Calculated properties

free-standing (001) slab of nonpolar orthorhombic (Pbcn) ZrO2 with 4 cation layers, pristine surface, indexed using lattice parameters 5.0, 5.6 and 5.2 Å / r2SCAN+rVV10 (remark: not checked against measurements; the Pbcn crystal isn't quite a minimum; the film left that phase as it relaxed, and what it became depends on the search) / surface excess stress per side of the slab, parallel to the 5.03 Å cell axis (negative if compressive): -0.44 N/m / excess in-plane normal force per unit width per face perpendicular to the 5.03 Å cell edge (positive in tension): 4.75 N/m / absolute off-diagonal in-plane component of the excess stress tensor per face, with one axis along the 5.03 Å cell edge: 4.33 N/m